We ran DFT (LDA) on TiSi in Cmmm (+2% uniaxial strain along [100], other dimensions held) and found that its frequency of the lowest Γ-point optical mode (negative values denote imaginary frequencies) is 139.5 cm⁻¹. When BaSrNb2O6 in P4/mmm, no. 123 is calculated with SevenNet-0 (machine-learned potential), the frequency of the lowest Γ-point optical mode (negative values denote imaginary frequencies) is 61.32 cm⁻¹.